Simulation summary

amorphous InGaZnO4 of low density (4.75 g/cm³), Ga atom (bonded to 5 O; to 4 O without the defect; 3.33 Å from the defect) at interstitial H (charge -1; as a hydroxyl; nearest metals Zn at 2.5 Å, In at 2.9 Å, Ga at 3.3 Å, Ga at 3.4 Å and Zn at 3.6 Å) by HSE06 on r²SCAN geometries (remark: such values missed their lab check; a learned potential made the glass; it may ionize in a larger cell; metals trap two of the electrons, and in HSE06 such forms are almost never as stable as charge +1) → ⁷¹Ga quadrupole coupling C_Q (eQV_zz/h) -17.5 MHz